First-principles data

[HSE06 on r2SCAN geometries] amorphous phase of In-Ga-Zn-O with 2:2:1 cation stoichiometry, Ga atom (bonded to 6 O; 3.16 Å from the defect) at interstitial H (charge +1; as a hydroxyl; nearest metals Ga at 2.4 Å, Zn at 2.6 Å, In at 2.7 Å, Ga at 2.8 Å and In at 2.9 Å) (remark: such values missed their lab check; a learned potential made the glass): C_Q(⁷¹Ga) = -3.1 MHz
[PBE0-D3(BJ)//ωB97X-D3(BJ)] gas-phase dissociation CrCp → Cr + Cp (remark: not checked against measurements): energy required to break the bond at T = 0 K = 2.27 eV
[RPBE ΔSCF on r2SCAN+rVV10 geometries] gaseous ethylene glycol, C atom (bonded to 2 H, O and C; one of 2 alike), isolated molecule: C 1s core-electron binding energy (CEBE) relative to vacuum after calibration to a single measured line = 292.22 eV, ΔE_B(C 1s) relative to C bound to 4 H in CH₄(g) = 1.38 eV
[RPBE//rev-vdW-DF2] detachment of CH₃NCH₂ from surface-bound Mo(CH₃NCH₂), with both CH₃NCH₂ and Mo staying adsorbed, on Mo(110): transition-state energy relative to the adsorbed reactant = 0.47 eV
[DFT-r2SCAN] wurtzite aluminum nitride (P6₃mc), vanadium atom occupying an Al lattice site, charge +2: minimum principal value of the onsite force-constant tensor Φ_ii of the vanadium atom = 33.0 eV/Å², V self-force constant in the principal direction of intermediate stiffness = 38.6 eV/Å², largest eigenvalue of the on-site force-constant matrix of V = 38.6 eV/Å²
[optB88-vdW//r2SCAN+rVV10] bare Cu(111) surface, reaction [C2H5S]* + Ru(EtCp)2 → EtCp* + [C2H5S]Ru(EtCp) (Ru(EtCp)2 = bis(ethylcyclopentadienyl)ruthenium) at a full inhibitor layer of ethanethiol (bound by EtSH → C2H5S* + ½ H2; 6.1 per nm²), less one molecule per cell,, 1.48 nm² cell (remark: not checked against measurements): overall reaction energy, separated reactants to separated products = 2.62 eV
[rev-vdW-DF2 on r2SCAN+rVV10 geometries] lone Mo atom on a substrate-free h-BN monolayer having a single vacancy at an N site (remark: not checked against measurements; assumes that the spin changes freely): through-layer migration barrier for an atom landing on the upper face, relative to its landing site = 2.95 eV, activation energy for passing through the sheet from below, starting from the landing site = 2.95 eV
[transition-state theory on optB88-vdW//r2SCAN+rVV10 (no better than guessing on published processes)] bare Ru(0001) versus amorphous Si₃N₄ with surface densities of 4.3 nm⁻² NH₂ and 4.3 nm⁻² NH, initial uptake of bis(ethylcyclopentadienyl)ruthenium after the inhibitor benzaldehyde (100 Pa; a layer with a one-molecule gap in each cell wherever it stays), precursor at 10 Pa (remark: r2SCAN+rVV10 missed its lab check on sticking probabilities; first steps on ideal surfaces, not a film's selectivity; one patch of a glass that a learned potential made; the slab has a lower form; this approach missed its lab check on selectivity; uptake on Ru(0001) may be too high; uptake on Si3N4 is rough): log10(R_Ru(0001)/R_Si₃N₄) for uptake at 150 °C = 20.4, log10(R_Ru(0001)/R_Si₃N₄) for uptake at 250 °C = 17.4, log10(R_Ru(0001)/R_Si₃N₄) for uptake at 350 °C = 14.9
[r2SCAN+rVV10] OH-terminated amorphous SiO₂ (4.1 OH nm⁻²), reaction O-[C4H12NSi]* + Hf(NO3)4 → O-Hf(NO3)3* + [C4H12NSi]NO3 at a full inhibitor layer of bis(dimethylamino)dimethylsilane (bound by SiMe2(NMe2)2 + H* → SiC4H12N* + C2H7N; 2.1 per nm²), less one molecule per cell,, 1.45 nm² cell (remark: one patch of a glass that a learned potential made; the reference layer relaxed to a lower form; the slab has a lower form): shorter of the two reacting Si-O distances at the TS = 2.06 Å, transition-state Si-O distance of the reacting pairs, longer of the two = 2.12 Å, d(Hf–O)_TS, shortest of 3 reacting pairs = 2.26 Å, longest reacting Hf–O distance at the TS (of 3) = 2.35 Å
[HISS] Ga replacing Al near the interface of an amorphous Al₂O₃ layer on amorphous InGaZn₄O₇, 0.9 Å into the amorphous Al2O3 from interface 1, at a site bonded to 4 O (remark: one site in one model; shallow levels aren't counted): q for E_VBM ≤ E_F ≤ E_CBM in a-InGaZn₄O₇ = 0.00 e
[RPBE//r2SCAN+rVV10] Nb(110) with a terrace Cl coverage of 4.9 nm⁻², etch step *NbO + *Cl → NbOCl(g) (the Nb is an adatom, and takes Cl from the terrace), 1.23 nm² cell (remark: not checked against measurements; its electronic state is in doubt): reaction energy to the adsorbed products, before desorption = -0.08 eV
[vdW-DF2] AlCl₃(ads) on clean Ni(111), coverage 1.20 per nm², intact (remark: the same calculation in r2SCAN+rVV10 missed its lab check; at best metastable, as a reacted form is lower in r2SCAN+rVV10): energy of adsorption from half an isolated Al₂Cl₆ molecule = -0.57 eV
[DFT-r2SCAN] ordered Ge₀.₂₅Si₀.₇₅ (P4̄m2), Co atom occupying a Si lattice site (Co_Si), an ordered alloy, on the 1c site with 4 Si neighbours at a mean 2.36 Å (remark: this charge state isn't settled; may be far off, from a poor partition): Bader charge of the Co atom in charge state -1 = -0.72 e
[PBE0-D3(BJ)/SMD//B3LYP-D4] the aqueous cleavage of the Si-N bond of Si(NH2)2F-NH2 (a cluster model of silicon nitride) by HF, 3 further explicit waters, etchant at 1 mol/L, associative path (remark: this method missed its lab check): G_rel of the reactant complex (RC) at 25 °C, with the infinitely separated reactants set to zero = 8.0 kJ mol⁻¹, activation free energy from the separated reactants to the first transition state (Si–F bond formation) at 25 °C = 21.0 kJ mol⁻¹, Gibbs free energy at 25 °C of adduct intermediate Int1 referenced to the infinitely separated reactants = -46.2 kJ mol⁻¹, G_rel of intermediate 2 (adduct, 25 °C, reference: reactants at infinite separation) = -47.1 kJ mol⁻¹, ΔG(isolated reactants → transition state 2) for cleavage of the Si–N bond at 25 °C = -16.8 kJ mol⁻¹, free energy of the product complex with respect to the isolated reactants at 25 °C = -118.7 kJ mol⁻¹
[HSE06 on r2SCAN geometries] amorphous Ga-Zn oxide (Ga:Zn = 5:1), O atom (bonded to 3 Ga at 1.91 to 1.99 Å), defect-free, quenched sample 2 (remark: such values missed their lab check; a learned potential made the glass): ¹⁷O quadrupole coupling C_Q (eQV_zz/h) = 5.13 MHz
[LAK on r2SCAN geometries] amorphous form of InGaZnO₄, Zn atom (bonded to 4 O; 3.96 Å from the defect) at an O vacancy (charge +2; the missing O was bonded to 1 In and 2 Zn; nearest metals In at 2.2 Å, Zn at 2.4 Å, Zn at 2.5 Å, Ga at 2.7 Å and Ga at 2.8 Å) (remark: such values missed their lab check; a learned potential made the glass): C_Q (e²qQ/h) of ⁶⁷Zn = 20.7 MHz